Zn(Me-amd)(C2H5) adsorbed on Ir(111), Me-amd: N,N'-dimethylacetamidinate by rev-vdW-DF2 (remark: this method missed its lab check) -> E$_{ads}$ (negative if bound) -3.06 eV, formation energy (reference phases: Zn(s), CH$_{4}$(g), NH$_{3}$(g), H$_{2}$(g)) 3.60 eV
bare W(110), (cyclopentadienyl)tris(dimethylamido)zirconium adsorbed on a full inhibitor layer of aniline (bound by aniline → C6H6N* + ½ H2; 2.0 per nm²), less one molecule per cell,, 1.48 nm² cell by r2SCAN+rVV10 -> nearest-neighbour distance from the molecule's N to surface W 2.28 Å, nearest-neighbour distance from the molecule's Zr to surface W 3.15 Å, elevation of the precursor's Zr above the highest non-hydrogen atom of the undisturbed layer 0.6 Å, adsorbate net charge from Bader analysis -0.36 e
ordered Hf$_{0.5}$Zr$_{0.5}$O$_{2}$ (Pc), C$_\text{i}$ defect, ordered alloy, lowest-energy configuration along the migration path by HSE06 hybrid DFT (remark: a rival form or path lies close; not checked against measurements) -> relaxation volume in charge state +4 with the Fermi level at the valence band maximum 14.8 Å^3, relaxation volume in charge state +4 with the Fermi level at the conduction band minimum 21.8 Å^3
monoclinic ZrO2 (P21/c), In on Zr's site, charge -1, no free-carrier scattering, averaged over directions by PBEsol (partly with r2SCAN force constants) + T-matrix and Boltzmann transport (remark: the same calculation in r2SCAN missed its lab check on dopants that give free carriers; the defect's scattering is probably a little low; the host's anharmonic force constants fit less well than usual) -> defect concentration giving Δκ$_{L}$/κ$_{L}$,0 = −10% at 300 K 1.7e+20 cm^-3
dissociative ionization of gaseous Mn(OAc)$_{2}$ to Mn(OAc)⁺ + OAc + 2e⁻ by electron impact by r2SCAN-D4//ωB97X-D3(BJ) (remark: not checked against measurements) -> thermochemical threshold at 0 K 11.57 eV
Si$_{2}$Ti (Cmcm), exchange of a host Si atom with a neighboring Si vacancy, 3.15 Å hop, Δr = (0, -0.19, 0.5) in fractional coordinates, Si 4c site (NN Si, 2.38 Å) → Si 4c site (NN Si, 2.51 Å) by r2SCAN meta-GGA (remark: not checked against measurements) -> forward hop barrier 1.58 eV, reverse migration barrier 1.89 eV
gas-phase reaction CH3NHCH2CH2N(CH3)CH3 → CH3N(CH2)CH3 + CH3NHCH2 by a collision-limit estimate on PBE0-D3(BJ) with Lindemann falloff (remark: not checked against measurements) -> decadic logarithm of the maximum rate coefficient in s⁻¹ at 300 °C in 100 Pa of N$_{2}$ -5.1
gas-phase dissociative ionization e⁻ + GeH3(NHMe) → GeH2(NHMe)⁺ + H + 2 e⁻ by ωB97M-V//ωB97X-D3(BJ) (remark: not checked against measurements) -> thermochemical threshold at 0 K 9.96 eV
decomposition of adsorbed Ti(cyclo[CCHCHCHCHCH])(C$_{6}$H$_{6}$) to adsorbed Ti(C$_{6}$H$_{6}$) and adsorbed cyclo[CCHCHCHCHCH] on the aluminum-terminated (110) surface of Al$_{3}$Ti by harmonic transition-state theory on rev-vdW-DF2 (remark: this method missed its lab check on barriers) -> log10 k$_{fwd}$ (s⁻¹) at 200 °C 11.5, log10 k$_{fwd}$ (s⁻¹) at 300 °C 11.7, log10 k$_{fwd}$ (s⁻¹) at 400 °C 11.9, log₁₀(k_−1/s⁻¹), reverse step, per site with θ = 1 for each reacting adsorbate, T = 300 °C 8.3
(211)-oriented AlMo$_{3}$ surface (Pm$\bar{3}$n), outer planes as cut: Al2Mo2/Mo2/Mo2/Al2Mo2 at depths of 0.0/0.5/1.5/2.0 Å by RPBE//rev-vdW-DF2 (remark: not checked against measurements) -> workfunction 3.77 eV
vacancy-compensated Sb-doped Pca2₁ Hf$_{0.5}$Zr$_{0.5}$O$_{2}$, Sb on 18.8% of cation sites and vacancies on 4.69% of O sites, mechanically free, single Hf$_{13}$Zr$_{13}$Sb$_{6}$O$_{61}$ SQS, monodomain, long axis as 1, polarization as 3, sign of P taken from the fluorite reference by HSE06 hybrid DFT (remark: not checked against measurements) -> C44 77 GPa, C55 36 GPa, C66 90 GPa
amorphous In-Ga mixed oxide with a molar In-to-Ga ratio of 1:1, O atom (bonded to 2 In and 1 Ga; to 1 In and 2 Ga without the defect; 3.39 Å from the defect) at interstitial H (charge -1; as a hydroxyl; nearest metals Ga at 2.4 Å, Ga at 2.4 Å, Ga at 2.6 Å, In at 2.9 Å and In at 3.1 Å) by r2SCAN meta-GGA (remark: not checked against measurements; a learned potential made the glass; it may ionize in a larger cell; metals trap two of the electrons, and in HSE06 such forms are almost never as stable as charge +1; includes a lasting rearrangement of the glass; without the cell's charged background, about 0.2 eV higher per unit of positive charge; with the core hole its sign may differ) -> initial-state O 1s core-level binding energy shift relative to the O average in the defect-free film -0.20 eV, initial-state O 1s core-level shift (CLS) from the same atom's binding energy in the pristine structure -0.60 eV
amorphous InGaZnO4 (cooled at 3 K/ps), Ga atom (bonded to 4 O; 1.85 Å from the defect) at an O vacancy (charge +2; the missing O was bonded to 2 Ga and 1 Zn; nearest metals Ga at 1.9 Å, Zn at 1.9 Å, Ga at 2.0 Å, Zn at 3.2 Å and Zn at 3.3 Å) by LAK on r2SCAN geometries (remark: such values missed their lab check; a learned potential made the glass; the sign means little, as η is near 1) -> ⁷¹Ga quadrupolar coupling constant C_Q 14.9 MHz
vacancy-compensated Er-doped Pca2₁ HfO$_{2}$, Er on 12.5% of cation sites and vacancies on 3.12% of O sites, zero external stress, random alloy modelled by one Hf$_{28}$Er$_{4}$O$_{62}$ SQS by r2SCAN+rVV10 (remark: not checked against measurements) -> average high-frequency dielectric constant ε$_{∞}$ 4.60
Cu$_{2}$Si$_{2}$Y (I4/mmm) by r2SCAN meta-GGA (remark: not checked against measurements) -> (ρ₀λ)_a, constant mean free path 17.1 ×10⁻¹⁶ Ω m², (ρ₀λ)_c, constant mean free path 14.1 ×10⁻¹⁶ Ω m², directionally averaged resistivity–mean free path product, constant-λ approximation 16.0 ×10⁻¹⁶ Ω m²
gaseous VBr2⁺, triplet, cation of: vanadium dibromide by r2SCAN-D4//ωB97X-D3(BJ) (remark: the singlet is spin-contaminated, so the true gap is probably about twice this) -> E(singlet) − E(triplet) 0.43 eV
methylated amorphous SiO$_{2}$ with 2.8 × 10¹⁴ Si-CH$_{3}$/cm² and 1.4 × 10¹⁴ OH/cm² (SiOCH model), reaction O-H* + HfCp(NMe2)3 → O-Hf(NMe2)3* + CpH (HfCp(NMe2)3 = (cyclopentadienyl)tris(dimethylamido)hafnium), 1.45 nm² surface unit cell, gas-phase pressure of 10 Pa by transition-state theory on optB88-vdW//r2SCAN+rVV10 (remark: r2SCAN+rVV10 missed its lab check on sticking probabilities; one patch of a glass that a learned potential made; the slab may have a lower form; with estimated vibrations) -> log₁₀ of the net reaction rate per surface site (s⁻¹) at 150 °C, side reactions ignored -1.4, log₁₀ of the net reaction rate per surface site (s⁻¹) at 250 °C, side reactions ignored -1.8, log₁₀ of the net reaction rate per surface site (s⁻¹) at 350 °C, side reactions ignored -2.0, log₁₀ of the net reaction rate per surface site (s⁻¹) at 450 °C, side reactions ignored -2.2
Mo(110) surface with a 1/2 ML (2×1) oxygen overlayer in threefold sites, Cl atom (bonded to 3 Mo of the surface) of reacted AlCl3 (split into AlCl2 (on O) and Cl (on Mo)), surface concentration Γ = 0.89 nm⁻² by RPBE ΔSCF on r2SCAN+rVV10 geometries (remark: not checked against measurements; other products may be lower) -> BE(Cl 2p3/2) + Φ(adsorbate-free surface) − BE(Cl 2p3/2, Cl bonded to Al in AlCl$_{3}$ gas) -2.40 eV
the reaction CoCp2* → Co(cyclo[CCHCHCHCH])(Cp)* + H* on Co(0001) by harmonic transition-state theory on optB88-vdW//rev-vdW-DF2 (remark: the same calculation in rev-vdW-DF2 missed its lab check on barriers; it probably has a faster way to split) -> log10 k$_{fwd}$ (s⁻¹) at 200 °C 9.7, log10 k$_{fwd}$ (s⁻¹) at 300 °C 10.2, log10 k$_{fwd}$ (s⁻¹) at 400 °C 10.5, log₁₀(k_−1/s⁻¹), reverse step, per site with θ = 1 for each reacting adsorbate, T = 300 °C -3.1, log₁₀ of the surface reaction probability per collision from the gas phase at 300 °C 0.0
N outdiffusion at θ-CuAl$_{2}$(001) (Al termination), N coverage 5.5 atoms/nm² (4 per cell), most weakly bound atom moving from its most stable subsurface site (depth ≤ 2.15 Å) to its most stable surface site, the rest staying adsorbed by RPBE + harmonic transition-state theory on rescaled rev-vdW-DF2 geometries and vibrations (remark: not checked against measurements; a whole plane shifted sideways, so it may depend on the slab's size; the saddle leads to a state with a displaced host atom) -> decadic logarithm of the 200 °C rate coefficient in s⁻¹ 3.7, decadic logarithm of the 300 °C rate coefficient in s⁻¹ 5.4, decadic logarithm of the 400 °C rate coefficient in s⁻¹ 6.5
amorphous In-Ga-Zn oxide (In:Ga:Zn = 4:1:1), O atom (bonded to 3 In and 1 Ga; 2.63 Å from the defect) at interstitial H (charge +1; as a hydroxyl; nearest metals Zn at 2.4 Å, In at 2.5 Å, In at 2.6 Å, In at 2.7 Å and In at 2.7 Å) by r2SCAN meta-GGA (remark: not checked against measurements; a learned potential made the glass; without the cell's charged background, about 0.2 eV higher per unit of positive charge; with the core hole its sign may differ) -> initial-state O 1s core-level binding energy shift relative to the O average in the defect-free film 0.00 eV, initial-state O 1s core-level shift (CLS) from the same atom's binding energy in the pristine structure -0.06 eV
amorphous In-Ga-Zn-O (In:Ga:Zn = 5:1:3), In atom (bonded to 5 O; 3.59 Å from the defect) at an O vacancy holding two H (charge 0; as two H on metals; the missing O was bonded to 3 In and 1 Zn; nearest metals In at 2.0 Å, In at 2.5 Å, Zn at 2.5 Å, In at 2.7 Å and In at 2.8 Å) by LAK on r2SCAN geometries (remark: such values missed their lab check, which had only other elements; a learned potential made the glass; includes a lasting rearrangement of the glass) -> ¹¹⁵In quadrupole coupling C_Q (eQV_zz/h) -73 MHz
gas-phase dissociative electron attachment e⁻ + OsCp2 → OsCp⁻ + Cp by ωB97M-V//ωB97X-D3(BJ) (remark: not checked against measurements; a ground state's spin is unsure) -> thermochemical threshold at 0 K 6.07 eV
baddeleyite-type HfO$_{2}$, Br$_\text{O}$ defect, ground-state structure at each charge state q by HSE06 hybrid DFT (remark: not checked against measurements) -> ε(0/+1) − E$_{v}$ 5.24 eV, rate of change with pressure of E$_{T}$ − E$_{V}$ for the (+1/0) level 11 meV/GPa, rate of change with pressure of E$_{C}$ − E$_{T}$ for the (+1/0) level -11 meV/GPa
all-amorphous HfO$_{2}$-on-SiO$_{2}$ stack, O atom (bonded to 3 Hf at 2.02 to 2.21 Å; 2.0 Å from the defect's centre; 3.5 Å into the amorphous HfO2 from the interface) at an O vacancy (charge 0; 2.7 Å into the amorphous HfO2 from the interface) in a stack by HSE06 ΔSCF (remark: atoms' shifts narrowly missed their lab check; one small model of the interface) -> O 1s binding energy shift relative to the average inside the defect-free amorphous HfO$_{2}$ 0.13 eV
Cl_i defect in amorphous In-Ga oxide, cation ratio In:Ga = 2:1, for E$_{F}$ at the CB minimum and ½Cl$_{2}$ as the reservoir, at the position where Cl settles at charge -1 as chloride, with bond distances to In of 2.61, 2.61 and 2.89 Å by DD-PBE0 (remark: a learned potential made the glass; not checked against measurements; one site in one model) -> E$_{f}$ (q = -1) -0.42 eV
polar-oriented Al$_{0.25}$Ga$_{0.75}$N with Si$_{3}$N$_{4}$ overlayers, N atom (bonded to 4 Ga at 1.94 to 1.96 Å; 1.3 Å into the Al0.25Ga0.75N from the interface at the metal face (0001) of Al0.25Ga0.75N) in a stack by HSE06 hybrid DFT (remark: one small model of the interface) -> IAO partial charge on N in the ground state -0.86 e
rutile TiO2 with 3 Zr for Ti in 8 formula units, one quasi-random cell, stress-free, space group Cm, the ideal rutile cell's axes a ≤ b, single domain at 0 K and fixed strain by DFT (PBEsol) (remark: the same calculation in r2SCAN+rVV10 missed its lab check; the cell is polar, so this may be a frozen ferroelectric's response; undoped rutile TiO2 comes out much too soft) -> smallest principal component of the static permittivity tensor 51.9, middle principal value of the diagonalised static permittivity tensor 83.7, highest principal value of the static permittivity tensor 98.6
(0001)-oriented β-Si$_{3}$N$_{4}$ with surface concentrations of 6.0 × 10¹⁴ NH$_{2}$/cm² and 6.0 × 10¹⁴ NH/cm², C atom (in C4H8O; bonded to H, O and C, and to N of the surface) of reacted butanal (turned into C4H10NO (with NH2 from the slab, on Si)), surface concentration Γ = 0.67 nm⁻² by PBEsol ΔSCF on r2SCAN+rVV10 geometries (remark: its lab check passed, but had no case like this; other products may be lower) -> binding energy E$_{b}$ of the carbon 1s level with respect to the vacuum level of the surface without adsorbates (calibrated to one measured line) 291.41 eV
Mo$_{3}$Si (Pm$\bar{3}$n), C$_\text{i}$ defect by r2SCAN meta-GGA -> ΔV$_{rel}$, 216-site supercell 10.0 Å^3, minimum interatomic distance between the defect atom and Si 1.74 Å, QTAIM charge of the C defect atom -1.96 e
Br in place of one Cu atom 2.1 Å below the Cu(111) surface by rev-vdW-DF2 -> height of the bromine atom over the uppermost atoms of the pristine surface -2.00 Å, Br displacement from the ideal lattice site 0.06 Å, r(Br–nearest Cu) 2.61 Å, AIM atomic charge q_Br -0.38 e, max. host atom displacement 0.29 Å
gas-phase dissociative ionization e⁻ + BCl2(NMe2) → BCl(NMe2)⁺ + Cl + 2 e⁻ by CCSD(T)//ωB97X-D3(BJ) (remark: not checked against measurements) -> thermochemical threshold at 0 K 11.55 eV